First-principles data

HSE06 ΔSCF on r2SCAN geometries run on amorphous oxide with a metal composition of In:Ga:Zn = 3:2:1, O atom (of a hydroxyl; neighbours Ga at 2.07 Å (which has 4 O), In at 2.20 Å (6 O), In at 2.26 Å (7 O); H at 0.979 Å; 0.98 Å from the defect) at interstitial H (charge -1; as a hydroxyl; nearest metals Ga at 2.6 Å, Ga at 2.6 Å, In at 2.6 Å, Ga at 2.6 Å and In at 2.7 Å) (remark: a learned potential made the glass; it may ionize in a larger cell; metals trap two of the electrons, and in HSE06 such forms are almost never as stable as charge +1; without the cell's charged background, about 0.2 eV higher per unit of positive charge) finished: core-level O 1s binding-energy shift (relative to its element's mean in the defect-free film) = 1.09 eV